| compound | case | functional | remark | number of free charge carriers in the host bands per impurity atom |
|---|---|---|---|---|
| SnO2 (P42/mnm) with Si on 2.08% of the Sn sites (5.7×10²⁰ cm⁻³) | periodic array of neutral dopants, at the undoped r2SCAN lattice, no spin-orbit coupling | LAK on r2SCAN geometries | not checked against measurements | 0.00 |
| 4H-SiC (P63mc) with Bi on 2.08% of the Si sites (1.0×10²¹ cm⁻³) | periodic array of neutral dopants, site beside 4 C (quasi-cubic), at the undoped r2SCAN lattice, site symmetry 3m, no spin-orbit coupling | HSE06 on r2SCAN geometries | not checked against measurements; another form is close in energy, and other methods may prefer it; one dopant per cell can't show mixed charge states | 0.00 |
| SnO2 (P42/mnm) with Si on 6.25% of the Sn sites (1.7×10²¹ cm⁻³) | periodic array of neutral dopants, at the undoped r2SCAN lattice, no spin-orbit coupling | DFT (r2SCAN) | not checked against measurements | 0.00 |
| In2O3 (Ia-3) with Al on 6.25% of the In sites (1.9×10²¹ cm⁻³) | periodic array of neutral dopants, site beside 6 O, at the undoped r2SCAN lattice, site symmetry -3, no spin-orbit coupling | TASK on r2SCAN geometries | not checked against measurements; another form is close in energy, and other methods may prefer it | 0.00 |
| Si-doped Ge (Fd-3m, 3.4×10²⁰ cm⁻³, 0.781 at.% substitutional Si) | periodic neutral impurities, r2SCAN lattice of the undoped host, spin-orbit coupling neglected, conduction band minimum taken at the L point | TASK on r2SCAN geometries | not checked against measurements | 0.00 |